* m-HfO2, C_O-Nb_Hf complex, charge +2, spin 1/2, on the O site with 3 Hf at a mean 2.08 Å, about C1 symmetry, nucleus: Hf with 7 O at 2.02 to 2.24 Å, 3.1 Å from the atom with the most spin: HSE06 (remark: hardly checked against measurements for such a metal; the isotropic part lacks core polarization) A_iso(¹⁷⁷Hf) 29.6 MHz, dipolar ¹⁷⁷Hf hyperfine coupling constant T (A∥ = a_iso + 2T) 2.09 MHz